Computed values

| crystal | case | theory | remark | ¹¹⁵In isotropic hyperfine coupling constant [MHz] | ¹¹⁵In hyperfine interaction along the principal axis of weakest coupling [MHz] | ¹¹⁵In hyperfine coupling tensor principal component (intermediate in magnitude) [MHz] | ¹¹⁵In hyperfine coupling tensor principal component (largest in magnitude) [MHz] |
|---|---|---|---|---|---|---|---|
| amorphous mixed oxide of indium, gallium and zinc in the atomic proportions 2:1:2 | In atom (neighbours O at 2.05, 2.08, 2.09 and 2.09 Å; nearest metal Zn at 3.15 Å; 4.49 Å from the defect) at an O vacancy with one H 3.6 Å away (charge 0; as H on metal; the missing O was bonded to 1 In, 1 Ga and 1 Zn; the metals nearest to the vacant site are In at 1.9 Å, In at 2.0 Å, In at 2.1 Å, In at 3.3 Å and In at 3.8 Å) | HSE06 on r2SCAN geometries | not checked against measurements; a learned potential made the glass; this method's Ga and In couplings were 30 to 70% too small in two measured radicals; the isotropic part lacks core polarization; this form is never the stable one in HSE06 | 112 | 108 | 109 | 118 |
| amorphous In-Ga-Zn oxide (In:Ga:Zn = 2:3:1) | In atom (neighbours O at 2.12, 2.15, 2.17, 2.21 and 2.38 Å; H at 2.08 Å; nearest metal Ga at 2.92 Å; 2.08 Å from the defect) at an O vacancy with one H 3.3 Å away (charge 0; as H on metal; the missing O was bonded to 2 In, 1 Ga and 1 Zn; the metals nearest to the vacant site are In at 1.9 Å, In at 2.0 Å, In at 2.6 Å, In at 2.8 Å and Ga at 3.4 Å) | r2SCAN | not checked against measurements; a learned potential made the glass; this method's Ga and In couplings were 30 to 70% too small in two measured radicals; the isotropic part lacks core polarization; this form is never the stable one in HSE06 | 46.3 | 45.5 | 45.6 | 47.9 |
| amorphous mixed oxide of indium, gallium and zinc in the atomic proportions 3:1:1 | In atom (neighbours O at 2.14, 2.16, 2.20, 2.21, 2.26 and 2.27 Å; nearest metal In at 3.04 Å; 3.78 Å from the defect) at an O vacancy holding one H (charge 0; as H on metal; the missing O was bonded to 3 In; nearest metals In at 2.0 Å, In at 2.1 Å, In at 2.1 Å, Ga at 3.5 Å and In at 3.8 Å) | HSE06 on r2SCAN geometries | not checked against measurements; a learned potential made the glass; it may ionize in a larger cell; this method's Ga and In couplings were 30 to 70% too small in two measured radicals; the isotropic part lacks core polarization; this form is never the stable one in HSE06 | 107 | 105 | 106 | 111 |
| In-Zn-O in the amorphous phase (In:Zn at. ratio 5:1) | In atom (neighbours O at 2.08, 2.09, 2.14, 2.20 and 2.23 Å; nearest metal Zn at 2.92 Å; 2.09 Å from the defect) at an O vacancy with one H 2.6 Å away (charge 0; as H on metal; the missing O was bonded to 3 In; the metals nearest to the vacant site are In at 2.0 Å, In at 2.1 Å, In at 2.3 Å, Zn at 3.3 Å and Zn at 3.3 Å) | r2SCAN | not checked against measurements; a learned potential made the glass; it may ionize in a larger cell; this method's Ga and In couplings were 30 to 70% too small in two measured radicals; the isotropic part lacks core polarization; this form is never the stable one in HSE06 | 167 | 157 | 158 | 185 |
| low-density a-InGaZnO$_4$ model with ρ = 5.53 g·cm⁻³ | In atom (neighbours O at 2.14, 2.15, 2.18, 2.25 and 2.31 Å; nearest metal Ga at 3.13 Å; 2.06 Å from the defect) at an O vacancy with one H 2.1 Å away (charge 0; as H on metal; the missing O was bonded to 2 In and 1 Zn; the metals nearest to the vacant site are In at 2.1 Å, In at 2.1 Å, Zn at 2.4 Å, Zn at 3.6 Å and Zn at 3.6 Å) | LAK on r2SCAN geometries | not checked against measurements; a learned potential made the glass; the structure isn't a minimum in HSE06; it may ionize in a larger cell; the isotropic part lacks core polarization; this form is never the stable one in HSE06 | 1337 | 1298 | 1300 | 1413 |
| In-Ga-O in the amorphous phase (In:Ga at. ratio 1:1) | In atom (neighbours O at 2.04, 2.13, 2.13, 2.16 and 2.24 Å; H at 2.14 Å; nearest metal In at 3.05 Å; 2.14 Å from the defect) at an O vacancy holding one H (charge 0; as H on metal; the missing O was bonded to 3 In and 1 Ga; nearest metals Ga at 1.7 Å, In at 2.2 Å, In at 2.7 Å, In at 2.8 Å and Ga at 3.5 Å) | r2SCAN | not checked against measurements; a learned potential made the glass; this method's Ga and In couplings were 30 to 70% too small in two measured radicals; the isotropic part lacks core polarization; this form is never the stable one in HSE06 | 113 | 105 | 106 | 127 |
| amorphous In-Ga-Zn oxide (In:Ga:Zn = 4:1:1) | In atom (neighbours O at 2.03, 2.09, 2.10, 2.17 and 2.22 Å; nearest metal In at 3.14 Å; 2.25 Å from the defect) at an O vacancy with one H 2.9 Å away (charge 0; as H on metal; the missing O was bonded to 3 In and 1 Zn; the metals nearest to the vacant site are In at 2.1 Å, In at 2.2 Å, Zn at 2.3 Å, In at 2.3 Å and In at 3.6 Å) | HSE06 on r2SCAN geometries | not checked against measurements; a learned potential made the glass; it may ionize in a larger cell; this method's Ga and In couplings were 30 to 70% too small in two measured radicals; the isotropic part lacks core polarization; this form is never the stable one in HSE06 | 292 | 278 | 279 | 319 |
| amorphous mixed oxide of indium, gallium and zinc in the atomic proportions 1:4:1 | In atom (neighbours O at 2.04, 2.07, 2.08 and 2.08 Å; nearest metal Ga at 3.37 Å; 4.01 Å from the defect) at an O vacancy with one H 2.2 Å away (charge 0; as H on metal; the missing O was bonded to 3 Ga; the metals nearest to the vacant site are Ga at 1.6 Å, Ga at 1.7 Å, Ga at 2.4 Å, Ga at 3.7 Å and Ga at 3.7 Å) | LAK on r2SCAN geometries | not checked against measurements; a learned potential made the glass; the isotropic part lacks core polarization; this form is never the stable one in HSE06 | 10.0 | 9.8 | 10.0 | 10.3 |